First-principles data

Crystal	Symmetry	Case	Theory	Density of states within about 0.2 eV of the Fermi level [states/eV per atom]
GeZn₂PSb	P4mm	at 6 GPa	vdW-DF-cx	0.338